Simulation summary

Formula, Symmetry, System, Theory, Remark, Result
monoclinic MnFeSi2, No. 4, -, HSE, -, calculated energy gap 0.00 eV
rhombohedral TiNb2Ru4Al, No. 166, "Pb at the Al position, on 1 of 4 sublattice sites", r²SCAN, -, lattice parameter a 4.394 Å; c lattice constant 21.64 Å; average of the 8 shortest interatomic distances from the doping site 2.765 Å; relative change in volume per atom 1.745 %
monoclinic SrBi2O4, No. 12, "Ca at the Sr position, on 1 of 4 sublattice sites", r2SCAN+D3(BJ), -, energy of substitution 0.09 eV
monoclinic Au6AgSn5, No. 6, "Mg at the Ag position, on 1 of 4 sublattice sites", HSE, -, "near-Fermi-level density of states (DOS, window half-width ≈ 0.4 eV) 0.303 states/eV per atom"
monoclinic BaCuSbSe3 (010) surface, No. 11, 6.2 Å thick film, HSE, -, electron affinity 3.27 eV
cubic ZrAg3S4, No. 215, "neutral Ag-on-Zr antisite, supercell of 32 atoms", MVS, "doubtful: the average over energy may be far from the value at the Fermi level itself, and can even change the other way", "near-Fermi-level density of states (DOS, window half-width ≈ 0.4 eV) 0.694 states/eV per atom"
cubic HfZr3O, No. 221, -, MACE-MPA-0 (machine-learned potential), -, polycrystalline shear modulus in the Voigt-Reuss-Hill approximation 52.64 GPa; VRH Young's modulus 138.4 GPa; C11 164.7 GPa; C12 104.8 GPa; C44 76.80 GPa; polycrystalline Poisson's ratio ν (Hill average) 0.315
triclinic TaMo3Se6Te2, No. 1, "neutral Se vacancy (site 5 of 6), 24-atom supercell, referenced to the pure elements", SG4, doubtful: it includes the strain energy of another functional's geometry, E_f 2.93 eV
bcc V (10-10) surface, -, 11.1 Å thick film, r²SCAN, -, average nearest-neighbor distance 2.417 Å; extent of the slab's atomic coordinates along the surface normal 9.253 Å
Sr2Cu3Al6, P-62m, "(10-10) surface, 6.7 Å film", r²SCAN, -, vacuum work function 3.23 eV
tetragonal SrNbNO2 (100) surface, No. 108, 8.3 Å thick film, HSE, -, ionisation energy 5.69 eV
monoclinic Pb4SnSe4Te (010) surface, No. 8, 8.7 Å thick film, HSE, -, electron affinity 3.38 eV